First-principles data

Calculations on MoCl5 adsorbed on a full inhibitor layer of 2,2,6,6-tetramethyl-3,5-heptanedione (enol) (bound by Hthd + NH2* → C11H19O2* + NH3; 1.7 per nm²), less one molecule per cell, on a-Si3N4 with 4.3 NH2/nm² and 4.3 NH/nm² (10 Pa gas pressure, 1.16 nm² cell) with transition-state theory on rev-vdW-DF2//r2SCAN+rVV10 (remark: not checked against measurements; one patch of a glass that a learned potential made; the adsorbed precursor is ionized, so this holds only at about one per cell; the reference layer relaxed to a lower form; the slab has a lower form; with estimated vibrations) yield a log10 of the equilibrium fractional coverage by the intact molecule, ignoring reactions (400 °C) of -6.2.
With B2GP-PLYP-D3(BJ)//ωB97X-D3(BJ), we obtain for the dissociative attachment process e + HfHF3 → F + HfHF2⁻ in the gas phase (remark: not checked against measurements) a thermochemical threshold energy at 0 K of 6.25 eV.